First-principles data

Sr2Ru7O18 (space group P-1, No. 2) by r²SCAN → B_0 129 GPa
ordered BaAgSb0.5P0.5 (space group P-6m2, No. 187) by r²SCAN+rVV10 → B_0 51 GPa
Ni3RuSi2 (space group Pmc2_1, No. 26) by r²SCAN → B_0 234 GPa
ordered AuIn0.5Al0.5 (space group P2_1/m, No. 11) by r²SCAN → B_0 97 GPa